At the DFT (r2SCAN) level, BeHg3SeTe3 (space group Amm2) (at 1 GPa) shows a maximum first-shell Be–neighbour separation r_max of 2.551 Å and a volumetric strain of -2.049 %.